| Formula | Symmetry | Case | Method | Remark | Isotropic part a_iso of the ¹⁸¹Ta hyperfine tensor [MHz] |
|---|---|---|---|---|---|
| hafnia (HfO₂) | Pca2₁, no. 29 | Hf-site Ta next to H in an interstitial position, charge -1, spin 1/2, about C1 symmetry, nucleus: Ta with 1 H at 1.82 Å and 7 O at 2.02 to 2.73 Å, part of the defect and with the most spin | DD-PBE0 on HSE06 geometries | transition-metal guests' couplings missed their lab check; much of the isotropic part may be the PAW potential's error; the PAW potential made test molecules' isotropic parts too large; the electron may be partly the host's own; the orbital term is left out, and may be large; the isotropic part lacks core polarization | -409 |
| zinc-blende GaAs | F-43m | Ta on Ga's site, charge +1, spin 1/2, about D2d symmetry, nucleus: Ta with 4 As at 2.50 Å, part of the defect and with the most spin | HSE06 | transition-metal guests' couplings missed their lab check; much of the isotropic part may be the PAW potential's error; the PAW potential made test molecules' isotropic parts too large; the orbital term is left out, and may be large; the isotropic part lacks core polarization; in a test radical the isotropic part was over 25% off the all-electron value | -132 |